Calculated properties

[r2SCAN meta-GGA] diffusion of the Si self-interstitial along the coincidence interface of tetragonal WSi2(110) with Ta-terminated WC-type TaN(0001), 4:9 coincidence cell, rotation angle 0.2°, TaN strained by 3.1% and 2.3% (remark: this method missed its lab check; an idealized interface): E_seg relative to the same defect in bulk WSi2 (negative = bound) = -3.42 eV
[r2SCAN meta-GGA] diffusion of the W self-interstitial along the coincidence interface of tetragonal WSi2(110) with N-terminated TiN(111), 4:9 coincidence cell, rotation angle 0.2°, TiN strained by 1.2% and 0.4% (remark: this method missed its lab check; an idealized interface): E_seg relative to the same defect in bulk WSi2 (negative = bound) = -8.79 eV
[DFT (PBEsol)] diffusion of the pair of substitutional S and a vacancy on Si sites along the (211) twin boundary in C11b WSi2 (remark: not checked against measurements): E_seg relative to the same defect in bulk WSi2 (negative = bound) = -1.34 eV